First-principles data

Calculations on a neutral Ru vacancy (site 7 of 7) in MoRu7Co2 (Cm) (30-atom cell) with HISS yield a density of states within about 0.4 eV of the Fermi level of 0.685 states/eV per atom.

With r²SCAN, we obtain for NaLi₃Be₄Sb₄ (sodium lithium beryllium antimonide) (#107) a formation energy of -0.27 eV/atom.

With HSE06, we obtain for a slab cut parallel to the (112̄0) plane of YNi₂Ga intermetallic (thickness ≈ 12 Å, indices referred to the ordered cell, Al substituted for the outermost Ga) a density of states within about 0.2 eV of the Fermi level of 0.537 states/eV per atom.

Calculations on substitutional La on the Ba site in BaCoSO (#11) (1/8 substitution) with AM05 (remark: doubtful: it includes the strain energy of another functional's geometry) yield a substitution energy of -0.48 eV.

Calculations on a neutral Pd vacancy (site 1 of 2) in PtPd3Se8 (C2/m) (36-atom cell, from the pure elements) with r²SCAN+rVV10 yield a formation energy of 2.19 eV.

Calculations on a neutral Al vacancy (site 3 of 4) in NbMoCoAl9 (P312) (36-atom cell) with LDA yield a density of states within about 0.4 eV of the Fermi level of 0.639 states/eV per atom, a net spin moment of the cell of 0.000 μB and a largest spin moment on one atom of 0.000 μB.

With PET-MAD-S 1.6 (machine-learned potential), we obtain for a neutral vacancy on the C sublattice (site 2 of 2) in Ge₃C₂ (#44) (Ge-rich limit, 30-atom supercell) a formation energy of 3.05 eV.

Calculations on Ba₂Pd₆CuP (barium palladium copper phosphide) (#166) with r²SCAN yield a density of states within about 0.2 eV of the Fermi level of 0.245 states/eV per atom.